With ωB97M-V//ωB97X-D3(BJ), we obtain for the gas-phase abstraction Cu(iPr-amd) + CH3 → Cu(CH3CH(CH3)NC(CH2)NCH(CH3)CH3) + CH4 (iPr-amd: N,N'-diisopropylacetamidinate) (remark: this method missed its lab check on transition metals' reaction enthalpies) an enthalpy change from reactants to products at 298 K of -34.4 kJ mol⁻¹, a free enthalpy of reaction ΔrG at 100 °C and 1 bar of -29.0 kJ mol⁻¹, a free enthalpy of reaction ΔrG at 200 °C and 1 bar of -27.5 kJ mol⁻¹, a free enthalpy of reaction ΔrG at 300 °C and 1 bar of -25.9 kJ mol⁻¹ and a free enthalpy of reaction ΔrG at 400 °C and 1 bar of -24.3 kJ mol⁻¹.
With r2SCAN+rVV10, we obtain for a free-standing (100) film of 8 cation layers cut from anatase (I41/amd) TiO2 (at +2% biaxial strain, bare) (remark: not checked against measurements) an E_surf (mean of both faces, relative to the equally strained crystal) of 1.0 J m-2 and a magnitude of the vacuum-level step across the film of 0.00 eV.
Calculations on a surface Al atom (bonded to 3 O, and to N of the adsorbate; 0.5 Å above the adsorbate-free surface's top heavy atom) beside the adsorbed product of the step SiMe2(NMe2)2 → SiMe2(NMe2)* + NMe2* on bare (0001) surface of α-Al2O3 (coverage 0.73 per nm²) with r2SCAN ΔSCF on r2SCAN+rVV10 geometries (remark: its lab check passed, but had no case like this; the product may have lower forms) yield an Al 2p3/2 core-level shift with respect to the substrate line of -1.55 eV, an initial-state term of ΔEB(Al 2p3/2) relative to the substrate line of -1.81 eV and a core-hole screening contribution to the Al 2p3/2 BE shift relative to the substrate signal of 0.26 eV.
With harmonic transition-state theory on RPBE//rev-vdW-DF2, we obtain for the elementary step CH3CCH3* + * → CH3CCH2* + H* on Al3Ti(110) with Al termination a decadic logarithm of the forward rate coefficient in s⁻¹ at 200 °C of 0.2, a decadic logarithm of the forward rate coefficient in s⁻¹ at 300 °C of 2.5, a decadic logarithm of the forward rate coefficient in s⁻¹ at 400 °C of 4.0 and a log10 of the reverse rate constant in s⁻¹ at 300 °C, per site at unit coverages of 5.0.
Calculations on a C atom (bonded to 3 H and N) of intact adsorbed MeNHNH2 on bare Cu(111) (coverage 1.14 per nm²) with r2SCAN ΔSCF on r2SCAN+rVV10 geometries (remark: not checked against measurements; the hole is probably overscreened in this small cell) yield a core-level C 1s binding-energy shift (relative to C bonded to 3 H and N in gaseous MeNHNH2, after adding the adsorbate-free surface's work function) of -0.15 eV and a final-state (screening) part of the C 1s shift (relative to C bonded to 3 H and N in gaseous MeNHNH2, after adding the adsorbate-free surface's work function) of -2.21 eV.
With transition-state theory on r2SCAN+rVV10, we obtain for the ligand transfer F* + SiCl2(CH3)2 → Cl* + SiFCl(CH3)2, which hands Cl to a top Hf atom (originally bonded to 6 F) on HfF4(100) (1.52 nm² cell) (remark: this method missed its lab check on barriers) a log10 of the reaction rate per free site (s⁻¹) from the gas at 1 Torr and 150 °C of -1.7, a log10 of the reaction rate per free site (s⁻¹) from the gas at 1 Torr and 250 °C of -1.4, a log10 of the reaction rate per free site (s⁻¹) from the gas at 1 Torr and 350 °C of -1.2, a log10(k/s⁻¹) from the adsorbed state at 150 °C of 0.0, a log10(k/s⁻¹) from the adsorbed state at 250 °C of 2.3 and a log10(k/s⁻¹) from the adsorbed state at 350 °C of 3.8.
Calculations on the aqueous equilibrium [Ga(H2O)6]³⁺ + C10H12N2O8⁴⁻ ⇌ [Ga(C10H12N2O8)]⁻ + 6 H2O (ligand, in any protonation state: ethylenediaminetetraacetate) with LC-ωPBE-D3(BJ)/SMD//B3LYP-D4 with no outer waters (remark: the same calculation in ωB97M-V/SMD missed its lab check; the method's mean absolute error on like measurements is 8.8 log units) yield a binding constant expressed as log10 K at 25 °C of 75.5.
With ωB97M-V without VV10//ωB97X-D3(BJ), we obtain for gaseous [LiH]2 (name: lithium hydride dimer) an electric dipole moment of 0.02 D.
With HSE06, we obtain for an As atom occupying a Ge lattice site (As_Ge) in rutile germania (No. 136) (in its lowest form at each charge) (remark: not checked against measurements) a minimum eigenvalue of the elastic dipole tensor P(q = +1), electron chemical potential at the VBM (positive for a defect that expands the host) of -4.4 eV, an intermediate principal double-force moment of the defect (elastic dipole, positive = expansive), charge +1, Fermi level at the top of the valence band of -2.7 eV and a largest principal elastic dipole component, q = +1, Fermi level referenced to and set at the VBM (positive sign for lattice dilation) of 2.6 eV.
Calculations on interstitial Ru in monoclinic HfO2 (P21/c) (net spin 1 μB at charge +1 and 0 μB at charge 0) with HISS yield a mass-weighted atomic displacement between the relaxed +1 and 0 charge states of 2.47 amu^½ Å and a largest atom displacement on changing charge state, +1/0 of 0.14 Å.
With r2SCAN on HSE06 geometries, we obtain for the vacancy–Mg complex (V_N–Mg_Si) in β-silicon nitride (No. 176) (charge 0, spin 1/2, on the N site with 3 Si at a mean 1.73 Å, about Cs symmetry, nucleus: N with 3 Si at 1.69 to 1.75 Å, 1.69 Å from the atom with the most spin) (remark: this charge is never the stable one) an e²Qq/h (¹⁴N) of -1.95 MHz and a N↑ − N↓ in the atom's Voronoi cell of 0.066 electrons.
With RPBE + harmonic transition-state theory on rescaled rev-vdW-DF2 geometries and vibrations, we obtain for inward diffusion of O at the Si-terminated TaSi2(10-12) surface (1.0 O atoms/nm², from its most stable site on the surface to that up to 2.15 Å deep) (remark: not checked against measurements; a lower route may have been missed) a log₁₀ rate constant (s⁻¹) at 200 °C of -21.7, a log₁₀ rate constant (s⁻¹) at 300 °C of -15.6 and a log₁₀ rate constant (s⁻¹) at 400 °C of -11.4.
With PBEsol, we obtain for copper segregated at the Ru(0001)∥N-terminated wz-AlN(000-1) coincidence interface (one solute atom per 0.76 nm², matched at 4:3 surface cells, rotated by 30°, AlN strained by 0.5% and 0.5%) (remark: the same calculation in r2SCAN missed its lab check; an idealized interface, with no sites tried inside the AlN; includes a transfer of charge that parted faces wouldn't have) a Rice-Wang change in work of separation per solute atom, solute on the AlN fracture surface (negative if embrittling) of -0.76 eV.
Calculations on a Zn atom (bonded to 5 O; 2.85 Å from the defect) at an O vacancy holding one H (charge -1; as H on metal; the missing O was bonded to 4 In; nearest metals In at 1.9 Å, In at 2.2 Å, In at 2.3 Å, In at 2.7 Å and Zn at 2.9 Å) in amorphous indium zinc oxide with an atomic In:Zn ratio of 1:2 with r²SCAN (remark: such values missed their lab check; a learned potential made the glass; it may ionize in a larger cell; metals trap two of the electrons, and in HSE06 such forms are almost never as stable as charge +1) yield a C_Q (e²qQ/h) of ⁶⁷Zn of 13.5 MHz and an asymmetry parameter η of the electric field gradient tensor of 0.24.
Calculations on rock salt AlN with Y on 16.7% of the cation sites (stress-free, one quasi-random Al40Y8N48 cell) with r2SCAN+rVV10 (remark: this method missed its lab check) yield a relative energy with respect to the wurtzite phase of 269.6 meV per formula unit.
With ωB97X-D3(BJ), we obtain for gaseous CoI(CO)2⁻ (doublet, anion of: dicarbonyliodocobalt) a cobalt–iodine distance of 2.520 Å, a centre-to-ligand Co–C distance of 1.763 Å, an angle between two Co–C bonds of 98 °, a min ∠C-Co-I of 131 ° and a maximum bond angle θ(C-Co-I) of 132 °.